DFT results

Crystal & Symmetry & System & Method & Remark & Result \\
\hline
zinc oxide & - & Cu$_{Zn}$-V$_{O}$ complex, charge 0, spin 1/2, about Cs symmetry, nucleus: Zn with 3 O at 2.01 Å, 3.03 Å from the atom with the most spin, mean of 2 alike & HSE06 & this charge is never the stable one & ⁶⁷Zn quadrupolar coupling constant C$_Q$ 3.32 MHz; asymmetry of the EFG tensor 0.77; net unpaired spin inside the atomic Voronoi polyhedron -0.003 electrons; local s-channel spin population (PAW-sphere projection) -0.001 electrons; p contribution to the site's PAW-sphere spin magnetisation -0.001 electrons \\
monoclinic IGZO & P2/m, #10 & Mg$_{Zn}$-W$_{In}$ complex, Ga and Zn ordered in rows, charge +2, spin 1/2, on the In site with 6 O at a mean 2.19 Å, about C1 symmetry, nucleus: Zn with 4 O at 1.96 to 2.06 Å, 3.57 Å from the atom with the most spin & PBEsol on HSE06 geometries & sensitive to the k-mesh & ⁶⁷Zn quadrupolar coupling constant C$_Q$ 9.26 MHz; net unpaired spin inside the atomic Voronoi polyhedron 0.002 electrons \\
alpha-Al2O3 & R-3c & Zn on Al's site next to a vacancy of Al, charge -2, spin 1, about C1 symmetry, nucleus: Zn with 6 O at 1.93 to 2.20 Å, part of the defect, 3.75 Å from the atom with the most spin & DD-PBE0 on HSE06 geometries & - & ⁶⁷Zn quadrupolar coupling constant C$_Q$ 16.7 MHz; net unpaired spin inside the atomic Voronoi polyhedron 0.015 electrons \\
aluminum nitride & - & Ti$_{Al}$-Zn$_{Al}$ complex, charge +1, spin 1/2, about Cs symmetry, nucleus: Zn with 4 N at 1.95 to 2.21 Å, part of the defect, 2.21 Å from the atom with the most spin & HSE06 & - & ⁶⁷Zn quadrupolar coupling constant C$_Q$ 48.6 MHz; asymmetry of the EFG tensor 0.32; net unpaired spin inside the atomic Voronoi polyhedron 0.048 electrons; local s-channel spin population (PAW-sphere projection) -0.013 electrons; p contribution to the site's PAW-sphere spin magnetisation 0.020 electrons; integrated d spin density inside the atomic PAW sphere 0.043 electrons \\
hexagonal lanthanum oxide & P$\bar{3}$m1, #164 & Zn$_{La}$ center, charge 0, spin 1/2, about Cs symmetry, nucleus: Zn with 4 O at 2.00 to 2.11 Å, part of the defect, 3.33 Å from the atom with the most spin & r²SCAN on HSE06 geometries & a lower, rearranged state exists & ⁶⁷Zn quadrupolar coupling constant C$_Q$ 23.5 MHz; net unpaired spin inside the atomic Voronoi polyhedron -0.003 electrons \\